Calculated properties

crystal	system	functional	remark	Zn 2p core-level binding energy shift relative to the Zn average in the defect-free film [eV]
low-density a-InGaZnO₄ (ρ = 5.24 g/cm³)	Zn atom (neighbours O at 1.98, 2.04, 2.09 and 2.14 Å; nearest metal Zn at 2.90 Å; 1.67 Å from the defect) at an O vacancy (charge +2; the missing O was bonded to 2 Ga and 1 Zn; nearest metals Zn at 1.7 Å, Ga at 2.6 Å, Ga at 2.8 Å, Ga at 3.6 Å and Ga at 3.7 Å)	HSE06 ΔSCF on r2SCAN geometries	not checked against measurements; a learned potential made the glass; includes a lasting rearrangement of the glass; without the cell's charged background, about 0.2 eV higher per unit of positive charge	0.88